Task: estimate the r2SCAN result for a-Ta0.62Si0.38O2.31 (remark: a learned potential made the glass).
Answer: DC dielectric constant 11.137

Q: What does r2SCAN give for a-Te0.6Ge0.2Si0.2 (remark: a learned potential made the glass)?
A: The DC dielectric constant is 15.701.

Task: estimate the r2SCAN result for amorphous In60Zn25W15 oxide (remark: a learned potential made the glass).
Answer: DC dielectric constant 17.319

Task: estimate the r2SCAN result for amorphous Si61Ca20Al10Na9 oxide (remark: a learned potential made the glass).
Answer: DC dielectric constant 6.955